r²SCAN+rVV10 run on GeAs4Te7 (P-3m1) finished: effective hole mass parallel to the ab plane = 0.25 m_0, m_h* along c = 0.18 m_0
r²SCAN+U run on TiVO3 (P1) finished: hole eff. mass (10° from [11−1]) = 9.1 m_0, hole eff. mass (10° from [111]) = 13 m_0, hole eff. mass (5° from [1−10]) = 34 m_0
r²SCAN+U+rVV10 run on PbMnH2Cl8 (C2/m) finished: m_h* along c = 0.84 m_0, hole mass along the b-axis = 3.7 m_0, hole effective mass perpendicular to the bc plane = 11 m_0
r²SCAN+rVV10 run on C28H26N4O6 (P-1) finished: a-axis hole mass m_h,a = 1.3 m_0
r²SCAN+rVV10 run on Sr2BiGaS5 (Cmc21) finished: a-axis hole mass m_h,a = 0.69 m_0, m_h* along c = 0.95 m_0, hole mass along the b-axis = 1.8 m_0
r²SCAN+rVV10 run on Ra3SeS2 (P-3m1) finished: effective hole mass parallel to the ab plane = 1.3 m_0, m_h* along c = 1.4 m_0
r²SCAN+rVV10 run on Cs2GaSb2 (Pnma) finished: m_h* along c = 0.64 m_0, hole mass along the b-axis = 2.4 m_0, a-axis hole mass m_h,a = 3.5 m_0
r²SCAN run on GdMoO4F (P21/c) finished: hole eff. mass (21° from [101]) = 2.7 m_0, hole mass along the b-axis = 3.5 m_0, hole eff. mass (5° from [10−1]) = 29 m_0
r²SCAN run on Ca3SiH2 (Cmcm) finished: a-axis hole mass m_h,a = 0.28 m_0, hole mass along the b-axis = 2.3 m_0, m_h* along c = 2.9 m_0
r²SCAN run on CsBaZnF6 (Imma) finished: hole mass along the b-axis = 2.0 m_0
r²SCAN run on Cs6Bi4O9 (P-1) finished: hole eff. mass (2° from a) = 9.2 m_0
r²SCAN+rVV10 run on LiNpSn2Br8 (P2/m) finished: hole effective mass at 15° from the normal to the bc plane = 3.4 m_0, hole effective mass at 15° from the c axis = 9.5 m_0